First-principles data

Task: estimate the TASK result for interstitial O near the monoclinic HfO2(001)/amorphous SiO2 interface (5.2 Å into amorphous SiO2 from interface 2, bonded to 1 O + 2 Si at charge +1 and to 2 Si at charge -2) (remark: one site in one model; the defect moves or rebonds away from this site; not converged with the cell's size; the same calculation in HSE06 missed its lab check).
Answer: transition level above valence band of monoclinic HfO2 (0/-2) 1.64 eV